Calculated properties

Calculations on Pt4S3Se3Te2 [Pm] with PBEsol yield a density of electronic states g(E) within roughly 0.4 eV on either side of the Fermi level of 0.243 states/eV per atom.
Calculations on Cu3Mn [Pmmm] (+3% (001) biaxial strain) with PBEsol yield a density of electronic states g(E) within roughly 0.4 eV on either side of the Fermi level of 0.592 states/eV per atom, a largest local magnetic moment (spin contribution) of 3.442 μ_B and an average in-plane stress (σxx + σyy)/2 (tensile > 0) of 7.238 GPa.
With LDA, we obtain for Si7C4Ge3 [R3m] (at 1.5 gigapascals) a density of electronic states g(E) within roughly 0.4 eV on either side of the Fermi level of 0.231 states/eV per atom.
With LAK, we obtain for MoPt2Si3 [Pmc21] (+3% uniaxial strain along [100]) a density of electronic states g(E) within roughly 0.4 eV on either side of the Fermi level of 0.184 states/eV per atom.
Calculations on Mo2SeTe3 [P21/m] (+3.38% shear strain between [001] and [010]) with r2SCAN+D3(BJ) yield a density of electronic states g(E) within roughly 0.4 eV on either side of the Fermi level of 0.292 states/eV per atom, a strain-induced change in total energy of 1.624 meV per atom and a tangential stress of 0.619 GPa.
Calculations on Zr3AlC2 MAX phase [P6_3/mmc] with PBE yield a density of electronic states g(E) within roughly 0.4 eV on either side of the Fermi level of 0.298 states/eV per atom.
With PBE+D3, we obtain for Ge2Si9C [P3m1] a density of electronic states g(E) within roughly 0.4 eV on either side of the Fermi level of 0.078 states/eV per atom.
With SCAN, we obtain for WCrO4 [Cmmm] (remark: doubtful: the cell's symmetry or starting geometry may have kept it from a lower structure) a density of electronic states g(E) within roughly 0.4 eV on either side of the Fermi level of 0.155 states/eV per atom and a largest local magnetic moment (spin contribution) of 2.783 μ_B.
Calculations on TaReSi [Ima2] (+1% (100) biaxial strain) with r2SCAN yield a density of electronic states g(E) within roughly 0.4 eV on either side of the Fermi level of 0.424 states/eV per atom, a strain-induced change in total energy of 3.477 meV per atom and an average in-plane stress (σxx + σyy)/2 (tensile > 0) of 3.502 GPa.
With r2SCAN+rVV10, we obtain for goethite (HFeO2) (non-spin-polarized) a density of electronic states g(E) within roughly 0.4 eV on either side of the Fermi level of 0.634 states/eV per atom.
Calculations on Ge11C [P3m1] with GFN1-xTB (tight binding) yield a density of electronic states g(E) within roughly 0.4 eV on either side of the Fermi level of 0.140 states/eV per atom.
Calculations on Li8VO6 [R-3] (at 9 gigapascals) with WC yield a density of electronic states g(E) within roughly 0.4 eV on either side of the Fermi level of 0.236 states/eV per atom, a spin polarization near the Fermi level of 99.80 % and a largest local magnetic moment (spin contribution) of 0.901 μ_B.
Calculations on Hf2Zr3Ti3Si8 [Pmm2] (at 12 gigapascals) with PBEsol yield a density of electronic states g(E) within roughly 0.4 eV on either side of the Fermi level of 0.508 states/eV per atom.
With r2SCAN, we obtain for Ta2Nb3MoC6 [P3m1] a density of electronic states g(E) within roughly 0.4 eV on either side of the Fermi level of 0.364 states/eV per atom.
Calculations on ZrTi3V2N6 [Pmm2] with PBE yield a density of electronic states g(E) within roughly 0.4 eV on either side of the Fermi level of 0.577 states/eV per atom.
Calculations on Ru2Co2PdSi10 [R3m] with PBEsol yield a density of electronic states g(E) within roughly 0.4 eV on either side of the Fermi level of 0.365 states/eV per atom.